DFT results

compound & symmetry & case & functional & result & lab value \\
\hline
Ti9C2N4 & P-3c1 & dilute Pd impurity & DFT-r2SCAN & solution energy of Pd relative to its pure element 1.74 eV; solution enthalpy ΔH_sol of Pd at the solid solubility limit 2.61 eV; volume change per Pd solute atom 15.5 Å^3 & - \\
Ta-Ru compound TaRu3 & P-6m2 & B_i center & DFT-r2SCAN & binding energy Eb of one inserted B atom 0.08 eV; volume occupied by a single inserted B atom 8.3 Å^3; net spin moment change of the simulation cell after inserting one boron atom 0.00 μB & - \\
magnesium aluminate spinel & - & - & r2SCAN+U+rVV10 & crystal density 3.59 g/cc & density = 3.6 g/cm³ \\
FePd6Au & P4/mmm & - & DFT-r2SCAN & E_f -0.12 eV per atom & - \\